Calculated properties

## SrCa2Al (P4/mmm)
DFT-r2SCAN results
density ρ: 2.186 g/cm3
average nearest-neighbour interatomic distance: 3.400 angstrom
a-axis lattice constant: 3.839 angstrom
c lattice constant: 10.04 angstrom
average of the 8 shortest interatomic distances from the Al site: 3.254 angstrom

## ordered In0.4Al0.6P0.4Sb0.6 (R3m)
DFT-r2SCAN results
density ρ: 4.397 g/cm3
average nearest-neighbour interatomic distance: 2.557 angstrom
a-axis lattice constant: 4.279 angstrom
c lattice constant: 52.70 angstrom
average of the 4 shortest interatomic distances from the P site: 2.548 angstrom

## ordered In0.6Al0.4Sb0.2As0.8 (R3m)
DFT-r2SCAN results
density ρ: 4.967 g/cm3
average nearest-neighbour interatomic distance: 2.562 angstrom
a-axis lattice constant: 4.255 angstrom
c lattice constant: 52.45 angstrom
average of the 4 shortest interatomic distances from the Sb site: 2.749 angstrom

## antiperovskite Y3TlC (Pm-3m)
DFT-PBEsol results
density ρ: 6.986 g/cm3
average nearest-neighbour interatomic distance: 2.632 angstrom
a-axis lattice constant: 4.861 angstrom
average of the 2 shortest interatomic distances from the Y site: 2.430 angstrom

## YInSe3 (Pnma)
DFT-r2SCAN results
density ρ: 5.765 g/cm3
average nearest-neighbour interatomic distance: 2.721 angstrom
a-axis lattice constant: 7.392 angstrom
b lattice parameter: 10.15 angstrom
c lattice constant: 6.768 angstrom
mean radius of the first coordination shell around the selenium site: 2.799 angstrom

## Zr4FeNi (I422)
DFT-r2SCAN results
density ρ: 7.146 g/cm3
average nearest-neighbour interatomic distance: 2.718 angstrom
average distance d_avg from Ni to the 10 nearest atoms: 2.732 angstrom
average distance d_avg from Fe to the 10 nearest atoms: 2.732 angstrom

## MgFeF6 (R-3), +0.8% biaxial strain in the (0001) plane
DFT-r2SCAN results
density ρ: 3.300 g/cm3
average nearest-neighbour interatomic distance: 1.852 angstrom
shortest Mg nearest-neighbour distance: 1.984 angstrom
first-shell Mg bond distance (max.): 1.984 angstrom

## K3La3S3TeSe2 (Cm)
DFT-r2SCAN results
density ρ: 3.979 g/cm3
average nearest-neighbour interatomic distance: 3.031 angstrom
a-axis lattice constant: 7.632 angstrom
b lattice parameter: 13.22 angstrom
c lattice constant: 7.993 angstrom
β (conventional cell): 108.6 degrees

## ordered In0.6Ga0.2Al0.2Sb (Imm2)
DFT-r2SCAN results
density ρ: 5.335 g/cm3
average nearest-neighbour interatomic distance: 2.744 angstrom
a-axis lattice constant: 4.520 angstrom
b lattice parameter: 4.520 angstrom
c lattice constant: 31.99 angstrom
average of the 4 shortest interatomic distances from the Sb site: 2.770 angstrom

## PtAl (P4/nmm)
DFT-r2SCAN results
density ρ: 12.47 g/cm3
average nearest-neighbour interatomic distance: 2.529 angstrom
a-axis lattice constant: 4.023 angstrom
c lattice constant: 3.656 angstrom
shortest Pt nearest-neighbor distance: 2.529 angstrom
experiment: PtAl (P213): density 12.8 g/cm³ (X-ray)

## NiRhAl2 (I-4m2)
DFT-r2SCAN results
density ρ: 6.983 g/cm3
average nearest-neighbour interatomic distance: 2.496 angstrom
a-axis lattice constant: 3.530 angstrom
c lattice constant: 8.228 angstrom
average of the 12 shortest interatomic distances from the Rh site: 2.639 angstrom

## Sr3Zn3BiAs2H3 (R3)
DFT-HSE06 results
density ρ: 5.657 g/cm3
average nearest-neighbour interatomic distance: 2.133 angstrom
a-axis lattice constant: 7.492 angstrom
c lattice constant: 14.87 angstrom
average distance d_avg from Bi to the 3 nearest atoms: 2.738 angstrom
average distance d_avg from As to the 3 nearest atoms: 2.500 angstrom